DFT results

formula & system & method & remark & result \\
\hline
the gas-phase reaction Ru(CO)4(PMe3) → Ru(CO)3(PMe3) + CO & - & a collision-limit estimate on ωB97M-V//PBE0-D3(BJ) & not checked against measurements & upper-limit estimate of log10(k_∞ / s⁻¹) at T = 200 °C 3.4; upper-limit estimate of log10(k_∞ / s⁻¹) at T = 300 °C 6.1; upper-limit estimate of log10(k_∞ / s⁻¹) at T = 400 °C 8.0 \\
gas-phase reaction Y(OH)3 → Y(OH)2 + OH & - & a collision-limit estimate on ωB97M(2)//PBE0-D3(BJ) & not checked against measurements & upper-limit estimate of log10(k_∞ / s⁻¹) at T = 200 °C -38.5; upper-limit estimate of log10(k_∞ / s⁻¹) at T = 300 °C -28.7; upper-limit estimate of log10(k_∞ / s⁻¹) at T = 400 °C -21.9 \\
gas-phase reaction [V(NH2)4]2 → 2 V(NH2)4 & - & a collision-limit estimate on ωB97M-V//PBE0-D3(BJ) & not checked against measurements; spin-contaminated; a ground state's spin is unsure & upper-limit estimate of log10(k_∞ / s⁻¹) at T = 200 °C 12.0 \\
the gas-phase reaction [LuBr3]2 → 2 LuBr3 & - & a collision-limit estimate on ωB97M-V//PBE0-D3(BJ) & not checked against measurements & upper-limit estimate of log10(k_∞ / s⁻¹) at T = 200 °C -4.3; upper-limit estimate of log10(k_∞ / s⁻¹) at T = 300 °C -0.2; upper-limit estimate of log10(k_∞ / s⁻¹) at T = 400 °C 2.6 \\
the gas-phase reaction TiF4(SMe2) → TiF4 + Me2S & - & a collision-limit estimate on PBE0-D3(BJ) & not checked against measurements & upper-limit estimate of log10(k_∞ / s⁻¹) at T = 200 °C 11.7; upper-limit estimate of log10(k_∞ / s⁻¹) at T = 300 °C 12.7 \\
gas-phase reaction LaCp2Br → LaCp2 + Br & - & a collision-limit estimate on CCSD(T)//PBE0-D3(BJ) & not checked against measurements; a large T1 diagnostic & upper-limit estimate of log10(k_∞ / s⁻¹) at T = 200 °C -36.5; upper-limit estimate of log10(k_∞ / s⁻¹) at T = 300 °C -27.4; upper-limit estimate of log10(k_∞ / s⁻¹) at T = 400 °C -21.0 \\
gas-phase reaction CoCp(CO)2 → Co(CO)2 + Cp & - & a collision-limit estimate on ωB97M-V//PBE0-D3(BJ) & not checked against measurements; unsure, as CCSD(T) disagrees & upper-limit estimate of log10(k_∞ / s⁻¹) at T = 200 °C -16.2; upper-limit estimate of log10(k_∞ / s⁻¹) at T = 300 °C -9.9; upper-limit estimate of log10(k_∞ / s⁻¹) at T = 400 °C -5.5 \\
gas-phase reaction Ir(MeCp)(CO)2 → Ir(CO)2 + MeCp & - & a collision-limit estimate on PBE0-D3(BJ) & not checked against measurements; spin-orbit coupling is treated only roughly & upper-limit estimate of log10(k_∞ / s⁻¹) at T = 200 °C -23.3; upper-limit estimate of log10(k_∞ / s⁻¹) at T = 300 °C -15.8; upper-limit estimate of log10(k_∞ / s⁻¹) at T = 400 °C -10.6 \\
the gas-phase reaction Mo(CO)5(NMe3) → Mo(CO)5 + NMe3 & - & a collision-limit estimate on r2SCAN-D4//PBE0-D3(BJ) & not checked against measurements & upper-limit estimate of log10(k_∞ / s⁻¹) at T = 200 °C 4.1; upper-limit estimate of log10(k_∞ / s⁻¹) at T = 300 °C 6.5; upper-limit estimate of log10(k_∞ / s⁻¹) at T = 400 °C 8.3 \\
gas-phase reaction SiCl3(OtBu) → SiCl3 + OtBu & - & a collision-limit estimate on ωB97M-V//PBE0-D3(BJ) & not checked against measurements & upper-limit estimate of log10(k_∞ / s⁻¹) at T = 200 °C -35.3; upper-limit estimate of log10(k_∞ / s⁻¹) at T = 300 °C -25.6; upper-limit estimate of log10(k_∞ / s⁻¹) at T = 400 °C -18.9 \\
gas-phase reaction PdCp2 → PdCp + Cp & - & a collision-limit estimate on PBE0-D3(BJ) & not checked against measurements; a ground state's spin is unsure; a structure keeps a stray imaginary mode & upper-limit estimate of log10(k_∞ / s⁻¹) at T = 200 °C -7.5; upper-limit estimate of log10(k_∞ / s⁻¹) at T = 300 °C -2.7; upper-limit estimate of log10(k_∞ / s⁻¹) at T = 400 °C 0.7 \\
gas-phase reaction ZnH(NiPr2) → ZnH + NiPr2 & - & a collision-limit estimate on ωB97M(2)//PBE0-D3(BJ) & not checked against measurements & upper-limit estimate of log10(k_∞ / s⁻¹) at T = 200 °C -16.5; upper-limit estimate of log10(k_∞ / s⁻¹) at T = 300 °C -10.4; upper-limit estimate of log10(k_∞ / s⁻¹) at T = 400 °C -6.2 \\
gas-phase reaction ScCp2(SMe) → ScCp2 + SMe & - & a collision-limit estimate on CCSD(T)//PBE0-D3(BJ) & not checked against measurements & upper-limit estimate of log10(k_∞ / s⁻¹) at T = 200 °C -20.3; upper-limit estimate of log10(k_∞ / s⁻¹) at T = 300 °C -13.5; upper-limit estimate of log10(k_∞ / s⁻¹) at T = 400 °C -8.6 \\
gas-phase reaction Sb(OiPr)3 → Sb(OiPr)2 + OiPr & - & a collision-limit estimate on PBE0-D3(BJ) & not checked against measurements & upper-limit estimate of log10(k_∞ / s⁻¹) at T = 200 °C -13.9; upper-limit estimate of log10(k_∞ / s⁻¹) at T = 300 °C -8.0; upper-limit estimate of log10(k_∞ / s⁻¹) at T = 400 °C -3.8 \\
the gas-phase reaction [Al(nPr)3]2 → 2 Al(nPr)3 & - & a collision-limit estimate on r2SCAN-D4//PBE0-D3(BJ) & not checked against measurements & upper-limit estimate of log10(k_∞ / s⁻¹) at T = 200 °C 9.5; upper-limit estimate of log10(k_∞ / s⁻¹) at T = 300 °C 11.2; upper-limit estimate of log10(k_∞ / s⁻¹) at T = 400 °C 12.4 \\
gas-phase reaction TaF4(OEt) → TaF4 + OEt & - & a collision-limit estimate on PBE0-D3(BJ) & not checked against measurements & upper-limit estimate of log10(k_∞ / s⁻¹) at T = 200 °C -27.6; upper-limit estimate of log10(k_∞ / s⁻¹) at T = 300 °C -19.3; upper-limit estimate of log10(k_∞ / s⁻¹) at T = 400 °C -13.5 \\
gas-phase reaction TaF4Br → TaF4 + Br & - & a collision-limit estimate on CCSD(T)//PBE0-D3(BJ) & not checked against measurements & upper-limit estimate of log10(k_∞ / s⁻¹) at T = 200 °C -21.4; upper-limit estimate of log10(k_∞ / s⁻¹) at T = 300 °C -14.7; upper-limit estimate of log10(k_∞ / s⁻¹) at T = 400 °C -10.0 \\
gas-phase reaction SbCl2(OEt) → SbCl2 + OEt & - & a collision-limit estimate on ωB97M(2)//PBE0-D3(BJ) & not checked against measurements & upper-limit estimate of log10(k_∞ / s⁻¹) at T = 200 °C -14.9; upper-limit estimate of log10(k_∞ / s⁻¹) at T = 300 °C -8.9; upper-limit estimate of log10(k_∞ / s⁻¹) at T = 400 °C -4.6 \\
gas-phase reaction CoCp(CO)(SMe2) → CoCp(CO) + Me2S & - & a collision-limit estimate on ωB97M(2)//PBE0-D3(BJ) & not checked against measurements; far from the other functionals; a ground state's spin is unsure & upper-limit estimate of log10(k_∞ / s⁻¹) at T = 200 °C -5.3; upper-limit estimate of log10(k_∞ / s⁻¹) at T = 300 °C -0.9; upper-limit estimate of log10(k_∞ / s⁻¹) at T = 400 °C 2.1 \\
gas-phase reaction AlEt3(PH3) → AlEt3 + PH3 & - & a collision-limit estimate on ωB97M-V//PBE0-D3(BJ) & not checked against measurements & upper-limit estimate of log10(k_∞ / s⁻¹) at T = 200 °C 12.4 \\
gas-phase reaction NbCl4(NHtBu) → NbCl4 + NHtBu & - & a collision-limit estimate on ωB97M-V//PBE0-D3(BJ) & not checked against measurements & upper-limit estimate of log10(k_∞ / s⁻¹) at T = 200 °C -7.4; upper-limit estimate of log10(k_∞ / s⁻¹) at T = 300 °C -2.6; upper-limit estimate of log10(k_∞ / s⁻¹) at T = 400 °C 0.7 \\
gas-phase reaction [AlCl2(OMe)]2 → 2 AlCl2(OMe) & - & a collision-limit estimate on ωB97M(2)//PBE0-D3(BJ) & not checked against measurements & upper-limit estimate of log10(k_∞ / s⁻¹) at T = 200 °C -11.0; upper-limit estimate of log10(k_∞ / s⁻¹) at T = 300 °C -5.5; upper-limit estimate of log10(k_∞ / s⁻¹) at T = 400 °C -1.6 \\
gas-phase reaction Ti(nBu)(NMe2)3 → Ti(NMe2)3 + nBu & - & a collision-limit estimate on ωB97M(2)//PBE0-D3(BJ) & not checked against measurements & upper-limit estimate of log10(k_∞ / s⁻¹) at T = 200 °C -9.0; upper-limit estimate of log10(k_∞ / s⁻¹) at T = 300 °C -3.9; upper-limit estimate of log10(k_∞ / s⁻¹) at T = 400 °C -0.3 \\
the gas-phase reaction BH2(SMe) → BH2 + SMe & - & a collision-limit estimate on ωB97M-V//PBE0-D3(BJ) & not checked against measurements & upper-limit estimate of log10(k_∞ / s⁻¹) at T = 200 °C -33.8; upper-limit estimate of log10(k_∞ / s⁻¹) at T = 300 °C -24.7; upper-limit estimate of log10(k_∞ / s⁻¹) at T = 400 °C -18.3 \\
the gas-phase reaction Fe(acac)3 → Fe(acac)2 + acac & acac: acetylacetonato & a collision-limit estimate on ωB97M-V//PBE0-D3(BJ) & not checked against measurements; a ground state's spin is unsure & upper-limit estimate of log10(k_∞ / s⁻¹) at T = 200 °C -2.1; upper-limit estimate of log10(k_∞ / s⁻¹) at T = 300 °C 1.8; upper-limit estimate of log10(k_∞ / s⁻¹) at T = 400 °C 4.6 \\
the gas-phase reaction SiH3(NsBu2) → SiH2(NsBu2) + H & - & a collision-limit estimate on r2SCAN-D4//PBE0-D3(BJ) & not checked against measurements & upper-limit estimate of log10(k_∞ / s⁻¹) at T = 200 °C -22.0; upper-limit estimate of log10(k_∞ / s⁻¹) at T = 300 °C -15.2; upper-limit estimate of log10(k_∞ / s⁻¹) at T = 400 °C -10.5 \\
the gas-phase reaction GeCl3(NCO) → GeCl3 + NCO & - & a collision-limit estimate on CCSD(T)//PBE0-D3(BJ) & not checked against measurements & upper-limit estimate of log10(k_∞ / s⁻¹) at T = 200 °C -24.4; upper-limit estimate of log10(k_∞ / s⁻¹) at T = 300 °C -16.9; upper-limit estimate of log10(k_∞ / s⁻¹) at T = 400 °C -11.7 \\
gas-phase reaction WO2Me2 → WO2Me + Me & - & a collision-limit estimate on PBE0-D3(BJ) & not checked against measurements & upper-limit estimate of log10(k_∞ / s⁻¹) at T = 200 °C -18.8; upper-limit estimate of log10(k_∞ / s⁻¹) at T = 300 °C -12.3; upper-limit estimate of log10(k_∞ / s⁻¹) at T = 400 °C -7.8 \\
gas-phase reaction CoCl2(CO) → CoCl2 + CO & - & a collision-limit estimate on r2SCAN-D4//PBE0-D3(BJ) & not checked against measurements; a ground state's spin is unsure & upper-limit estimate of log10(k_∞ / s⁻¹) at T = 200 °C 9.2; upper-limit estimate of log10(k_∞ / s⁻¹) at T = 300 °C 10.4; upper-limit estimate of log10(k_∞ / s⁻¹) at T = 400 °C 11.2 \\
gas-phase reaction AlMe2(SH) → AlMe2 + SH & - & a collision-limit estimate on CCSD(T)//PBE0-D3(BJ) & not checked against measurements & upper-limit estimate of log10(k_∞ / s⁻¹) at T = 200 °C -27.7; upper-limit estimate of log10(k_∞ / s⁻¹) at T = 300 °C -19.8; upper-limit estimate of log10(k_∞ / s⁻¹) at T = 400 °C -14.3 \\
gas-phase reaction HfEt(OMe)3 → HfEt(OMe)2 + OMe & - & a collision-limit estimate on ωB97M-V//PBE0-D3(BJ) & not checked against measurements & upper-limit estimate of log10(k_∞ / s⁻¹) at T = 200 °C -36.8; upper-limit estimate of log10(k_∞ / s⁻¹) at T = 300 °C -26.9; upper-limit estimate of log10(k_∞ / s⁻¹) at T = 400 °C -19.9 \\
the gas-phase reaction BF3(PMe3) → BF3 + PMe3 & - & a collision-limit estimate on r2SCAN-D4//PBE0-D3(BJ) & not checked against measurements & upper-limit estimate of log10(k_∞ / s⁻¹) at T = 200 °C 9.7; upper-limit estimate of log10(k_∞ / s⁻¹) at T = 300 °C 11.1; upper-limit estimate of log10(k_∞ / s⁻¹) at T = 400 °C 12.1 \\